Calculated properties

| Crystal | System | Method | Remark | Adsorption energy (negative if bound) [eV] |
|---|---|---|---|---|
| CF₄ on the siloxane-terminated α-quartz SiO₂(0001) surface | molecular adsorption, coverage 0.70 nm⁻² | r2SCAN+rVV10 | not checked against measurements | -0.21 |
| 1,2,4-triazole adsorbed on Si(100)-(2×1), with one OH and one H on each dimer, and every OH on the same side of the row | coverage 0.85 per nm², intact | RPBE-D3//r2SCAN+rVV10 | not checked against measurements | -0.76 |
| Ta(NMe2)5 adsorbed on hydroxylated monoclinic HfO2(-111), with 2.3 terminal OH and 2.3 bridging OH per nm² | coverage 0.76 per nm², intact | r2SCAN+rVV10 | not checked against measurements; at best metastable, as a reacted form is lower in r2SCAN+rVV10 | -1.55 |
| Sb(OEt)3 adsorbed on hydroxylated α-Al2O3(0001), with 15.3 bridging OH per nm² | molecular adsorption, coverage 0.73 nm⁻² | ωB97M-V//r2SCAN+rVV10 | not checked against measurements | -1.40 |